First-principles data

formula, theory, remark, standard deviation over sites beside voids of the energy as two hydroxyls less that as the whole molecule [eV]
one added water molecule (whole or as two hydroxyls) in amorphous In-Ga-Zn oxide (In:Ga:Zn = 1:3:2), HSE06 (relaxed in HSE06), "a learned potential made the glass; not checked against measurements, and a related check on crystals missed", 0.42
one added water molecule (whole or as two hydroxyls) in amorphous In-Zn oxide (In:Zn = 5:1), DD-PBE0, "a learned potential made the glass; not checked against measurements, and a related check on crystals missed", 0.38
one added water molecule (whole or as two hydroxyls) in amorphous In-Ga-Zn oxide (In:Ga:Zn = 1:2:1), HSE06 (relaxed in HSE06), "a learned potential made the glass; not checked against measurements, and a related check on crystals missed", 0.25
one absorbed water molecule (undissociated or split into a hydroxyl pair) in an amorphous oxide with cation ratio In:Ga:Zn = 5:1:3, HSE06 (relaxed in HSE06), "a learned potential made the glass; not checked against measurements, and a related check on crystals missed", 0.46
one added water molecule (whole or as two hydroxyls) in amorphous Ga-Zn oxide (Ga:Zn = 1:5), HSE06 (relaxed in HSE06), "a learned potential made the glass; not checked against measurements, and a related check on crystals missed", 0.51
one added water molecule (whole or as two hydroxyls) in amorphous In-Ga oxide (In:Ga = 3:1), HSE, "a learned potential made the glass; not checked against measurements, and a related check on crystals missed", 0.48
one absorbed water molecule (undissociated or split into a hydroxyl pair) in an amorphous oxide with cation ratio In:Ga:Zn = 1:1:2, DD-PBE0, "a learned potential made the glass; not checked against measurements, and a related check on crystals missed", 0.33
one absorbed water molecule (undissociated or split into a hydroxyl pair) in an amorphous oxide with cation ratio In:Ga:Zn = 3:1:1, DD-PBE0, "a learned potential made the glass; not checked against measurements, and a related check on crystals missed", 0.29